Calculated properties

amorphous In-Ga-Zn-O (In:Ga:Zn = 2:3:1), O atom (bonded to 1 In and 2 Ga; 3.28 Å from the defect) at interstitial H (charge +1; as a hydroxyl; nearest metals Zn at 2.5 Å, Ga at 2.6 Å, In at 2.6 Å, In at 2.7 Å and In at 2.7 Å)
functional: LAK on r2SCAN geometries
remark: such values missed their lab check; a learned potential made the glass; the sign means little, as η is near 1
¹⁷O quadrupole coupling C_Q (eQV_zz/h): -5.13 MHz

O-vacancy defect near the interface of an amorphous HfO$_{2}$ film on amorphous SiO$_{2}$ (model #2), 0.3 Å deep in a-HfO$_{2}$, measured from interface 1
functional: HISS
remark: one site in one model; shallow levels aren't counted; a lower structure may be missing
most stable defect charge state with the Fermi energy at the amorphous HfO$_{2}$ valence-band edge: 2 e
q at E$_{F}$ = E$_{CBM}$ of amorphous HfO$_{2}$: 0.00 e

amorphous oxide of In and Ga in the atomic ratio 1:1, In atom (bonded to 6 O; 3.94 Å from the defect) at interstitial H (charge -1; as a hydroxyl; nearest metals In at 2.5 Å, In at 2.5 Å, In at 2.6 Å, In at 2.8 Å and Ga at 3.0 Å)
functional: HSE06 on r2SCAN geometries
remark: such values missed their lab check, which had only other elements; a learned potential made the glass; metals trap two of the electrons, and in HSE06 such forms are almost never as stable as charge +1; includes a lasting rearrangement of the glass; the sign means little, as η is near 1
indium-115 quadrupolar coupling C_Q: -116 MHz

the reaction MoF2* + H* → MoF* + HF* on Si-terminated Mo5Si3(110)
functional: harmonic transition-state theory on rev-vdW-DF2
remark: this method missed its lab check on barriers; the saddle is only one stage's, and another may be higher; DFT didn't follow the whole path
log10 of the forward reaction rate per site in s⁻¹ at unit coverages and 200 °C: 1.3
log10 of the forward reaction rate per site in s⁻¹ at unit coverages and 300 °C: 3.4
log10 of the forward reaction rate per site in s⁻¹ at unit coverages and 400 °C: 4.9
log10 of the reverse rate constant in s⁻¹ at 300 °C, per site at unit coverages: 10.9

cubic copper(I) oxide (space group Pn$\bar{3}$m), Mg$_{\mathrm{Cu}}$–Na$_{\mathrm{Cu}}$, net charge +1 e
functional: r2SCAN
average partial charge from Bader analysis of 2 oxygen atoms 1.7 Å away from the defect center: -1.24 e
average partial charge from Bader analysis of 2 oxygen atoms 2.5 Å away from the defect center: -1.21 e
average partial charge from Bader analysis of 3 copper atoms 2.9 Å away from the defect center: 0.51 e
average partial charge from Bader analysis of 2 copper atoms 3.4 Å away from the defect center: 0.52 e
average partial charge from Bader analysis of 2 oxygen atoms 4.1 Å away from the defect center: -1.13 e
Bader charge on a single Cu atom at 4.2 Å from the defect centre: 0.56 e

intermediate in the aqueous oxidation of the Si-Si bond of SiH2(OH)-SiH3 (a cluster model of silicon) by H2O2 with HF, 3 further explicit waters, etchant at 1 mol/L, its parts already together, multistep oxidation; at this point: adduct
functional: B3LYP-D4/C-PCM
length of the Si–Si bond to the leaving group: 2.350 Å

Mn-for-Co substitution at the coincidence-site-lattice interface of CoSi$_{2}$(111) and 3C-SiC(111), both Si-terminated, substitutional at the most loosely packed Co site, 1.10 nm² per solute, 9:13 supercell matching, rotation 13.9°, in-plane strain in SiC of 1.5% and 1.5%
functional: r2SCAN
remark: not checked against measurements; an idealized interface, with no sites tried inside the SiC
E$_{seg}$ vs. substitutional solute in bulk CoSi$_{2}$ (E$_{seg}$ < 0: segregation favored): -0.46 eV

bare β-Si3N4(0001), B atom (bonded to 4 H and B; 1.8 Å above the adsorbate-free surface's top heavy atom) of intact adsorbed B2H6, coverage 0.67 per nm²
functional: PBEsol ΔSCF on r2SCAN+rVV10 geometries
remark: not checked against measurements; the surface is metastable, as it has a lower form; at best metastable, as a reacted form is lower
B 1s XPS chemical shift referenced to the B atom bonded to B and 4 H in the free B$_{2}$H$_{6}$ molecule: -0.05 eV

α-cristobalite SiO2(101) with 4.9 single silanols per nm², reaction O-WCl4* + H2 → O-WHCl3* + HCl (co-reactant's ligand exchange; following O-H* + WCl5 → O-WCl4* + HCl; the grafted W is bonded to one O and one OH of the surface), 1.63 nm² cell
functional: r2SCAN+rVV10
remark: this method missed its lab check on barriers
activation barrier from the adsorbed state: 1.07 eV
E$_{TS}$ relative to separated reactants: 0.98 eV
ΔE‡_rev (adsorbed products): 0.20 eV
E$_{a}$,overall incl. desorption (largest energy increase from any state to a later one): 1.18 eV

reaction Si3H8* → SiH3SiH2SiH2* + H* on Si-terminated MnP-type RhSi(011) (axes b < a < c) precovered with 4.4 CH2CHCH2 per nm², in-plane cell area 1.58 nm²
functional: harmonic transition-state theory on RPBE//rev-vdW-DF2
remark: the layer rearranges into a higher form than its reference, and a lower one may exist
log₁₀ of the reaction probability per gas-surface collision at 300 °C, without blocking by the layer: -28.7

hydroxylated monoclinic HfO2(-111), with 2.3 terminal OH and 2.3 bridging OH per nm², reaction O-H* + InCp → O-In* + CpH (first ligand exchange), 1.31 nm² cell
functional: r2SCAN+rVV10
remark: not checked against measurements; other bonds change too
overall reaction energy ΔE (isolated reactants → isolated products): -0.03 eV
pre-desorption reaction energy E$_{rxn}$ (vs. separated reactants): -0.61 eV
desorption energy E$_{des}$ of the gaseous product: 0.58 eV

polar orthorhombic (Pca21) ZrO2 with Y on 6.25% of the cation sites and Cl on 3.12% of the anion sites, stress-free, one quasi-random Zr30Y2O62Cl2 cell
functional: PBEsol
remark: not checked against measurements
one third of the trace of the optical dielectric tensor: 5.51